DFT-PBEsol predicts that Mg5OTe4 (I-4m2) has a bulk modulus of 46 GPa. rVV10 gives Nb2TeSe3 (P3m1) a bulk modulus of 44 GPa. DFT-PBEsol predicts that rhombohedral silver aluminum diselenide (AgAlSe2) (No. 166) has a bulk modulus of 62 GPa. DFT-PBEsol predicts that orthorhombic Lu2HfO5 (No. 63) has a bulk modulus of 159 GPa.